{"formula": "fluorinated (111)-oriented slab of bixbyite In2O3 with 3.4 × 10¹⁴ fluorine atoms per cm²", "case": "reaction In(NMe2)* + F* + Ga(NMe2)3(g) → In(NMe2)2* + GaF(NMe2)2(g) at a top In atom (originally bonded to 3 O and 3 F), in-plane supercell area: 1.78 nm2", "xc": "r2SCAN+rVV10", "remark": "not checked against measurements; a state may be metastable", "reaction energy of the ligand's uptake [eV]": 0.45}
{"formula": "F-covered monoclinic HfO2(-111), 18.3 F atoms/nm²", "case": "reaction Hf* + PMe3(g) → Hf(PMe3)* at a top Hf atom (originally bonded to already come out onto the surface, 6.3 Å from its site, and has 6 F), rebuilt surface structure, A_cell = 1.31 nm²", "xc": "rev-vdW-DF2//r2SCAN+rVV10", "remark": "not checked against measurements; a state may be metastable; the surface has many rebuilt forms, and lower ones may exist; the surface is metastable, as it has a lower form", "reaction energy of the ligand's uptake [eV]": -1.47}
{"formula": "a-Al2O3 with 7.2 F/nm²", "case": "reaction Al(acac)* + F* + Hacac(g) → Al(acac)2* + HF(g) at a top Al atom (originally bonded to 2 O and 2 F), in-plane supercell area: 1.11 nm2", "xc": "rev-vdW-DF2//r2SCAN+rVV10", "remark": "not checked against measurements; crowded by its periodic images; one patch of a glass that a learned potential made; the surface is metastable, as it has a lower form", "reaction energy of the ligand's uptake [eV]": 0.18}
{"formula": "β-ZrF4(100) bearing one additional ZrF4 unit", "case": "reaction Zr(Me2amd)* + F* + H(Me2amd)(g) → Zr(Me2amd)2* + HF(g) (Me2amd = N,N'-dimethylacetamidinate) at the added Zr atom (originally bonded to 6 F), in-plane supercell area: 1.54 nm2", "xc": "r2SCAN+rVV10", "remark": "not checked against measurements", "reaction energy of the ligand's uptake [eV]": 0.18}
{"formula": "fluorinated wurtzite ZnO(10-10), with 11.9 F per nm²", "case": "reaction Zn* + F* + HCl(g) → ZnCl* + HF(g) at a top Zn atom (originally bonded to 4 F and 1 O), 1.34 nm² cell", "xc": "RPBE//r2SCAN+rVV10", "remark": "not checked against measurements; the surface is metastable, as it has a lower form", "reaction energy of the ligand's uptake [eV]": -0.37}
{"formula": "5-coordinate surface site on α-AlF3(01-12)", "case": "reaction Al* + F* + SiCl4(g) → AlCl* + SiFCl3(g) at a top Al atom (originally bonded to 5 F), in-plane supercell area: 1.92 nm2", "xc": "RPBE//r2SCAN+rVV10", "remark": "not checked against measurements; a state may be metastable", "reaction energy of the ligand's uptake [eV]": 0.69}
{"formula": "amorphous HfF4 model", "case": "reaction Hf(C2H5)* + F* + C2H6(g) → Hf(C2H5)2* + HF(g) at a top Hf atom (originally bonded to 6 F), in-plane supercell area: 1.39 nm2", "xc": "RPBE//r2SCAN+rVV10", "remark": "not checked against measurements; one site of one small amorphous model", "reaction energy of the ligand's uptake [eV]": 2.84}
{"formula": "β-Ga2O3(010) slab with a fluorinated surface holding 11.6 F per nm²", "case": "reaction Ga(CO)* + CO(g) → Ga(CO)2* at a top Ga atom (originally bonded to 3 F and 2 O), in-plane supercell area: 1.37 nm2", "xc": "RPBE//r2SCAN+rVV10", "remark": "not checked against measurements; a state may be metastable; the surface is metastable, as it has a lower form", "reaction energy of the ligand's uptake [eV]": 0.86}